First-principles data

Mg2Ru2Sn (P4/mbm)
functional: r2SCAN+SOC
remark: doubtful: it includes the strain energy of another functional's geometry
heat of formation: -0.09 eV atom⁻¹

Pt3S2Se3Te (Cm)
functional: HSE06+D3(BJ)
remark: doubtful: it includes the strain energy of another functional's geometry
heat of formation: -0.44 eV atom⁻¹

CdLi2Se4Si (I-42m)
functional: DFT-LDA
heat of formation: -0.82 eV atom⁻¹

Ga3Sr2 (Fdd2)
functional: HSE06 hybrid DFT
remark: doubtful: it includes the strain energy of another functional's geometry
heat of formation: -0.41 eV atom⁻¹